Computed values

According to r²SCAN, a neutral S vacancy in Li2Mo3S4 in P1 (S-rich) has an E_form of 3.89 eV. According to r²SCAN, the neutral point defect V_N in Zr4ON3 in Cmmm, no. 65 (N-rich) has an E_form of 3.38 eV.